Simulation summary

compound & space group & functional & remark & lowest optical phonon at the zone centre (negative if imaginary) [cm⁻¹] \\
\hline
cubic ZrCu$_3$S$_4$ & P$\bar{4}$3m, cubic & PBEsol & - & 84.54 \\
monoclinic Ta$_5$Au & C2/m, monoclinic & PET-OMAD-S (machine-learned potential) & - & 83.43 \\
triclinic C$_{22}$H$_{19}$NOSe & P1, triclinic & r²SCAN+D3(BJ) & - & 45.35 \\
trigonal NbVS$_2$Se$_2$ & P$\bar{3}$m1, trigonal & LDA & doubtful & 39.84 \\
monoclinic Ca$_2$Pt$_6$Si & C2/m, monoclinic & PBEsol & - & 66.51 \\
tetragonal CoCu$_5$Ni$_2$ & I4/mmm, tetragonal & PBEsol & - & 142.5 \\
tetragonal Ba$_2$Ag$_4$InSi$_3$ & P$\bar{4}$m2, tetragonal & PET-OMAD-S (machine-learned potential) & - & 52.05 \\
tetragonal Np$_2$Rh$_2$Al & P4/mbm, tetragonal & PBEsol & - & 36.76 \\
MgTiTe2 & P63/mmc & PBEsol & - & 56.20 \\
Ti3Co2Cu2 & I4/mmm & EAM (force field) & - & 101.7 \\
perovskite MgGeO3 & Pnma & SG4 & - & -58.01 \\
cubic Ti$_6$Ga$_2$O & Fm$\bar{3}$m, cubic & MACE-MPA-0 (machine-learned potential) & - & 100.1 \\
Ta4Mo3 & C2/m & MACE-MPA-0 (machine-learned potential) & - & 96.24 \\
Ti₂SiSbTe₂ & P4̄m2 & rVV10 & - & 81.76 \\
trigonal GeP$_2$O$_6$F$_2$ & P$\bar{3}$, trigonal & SevenNet-0+D3(BJ) (machine-learned potential) & - & 128.5 \\
orthorhombic La$_3$Rh$_2$CdGa$_2$ & Amm2, orthorhombic & LDA & - & 36.17 \\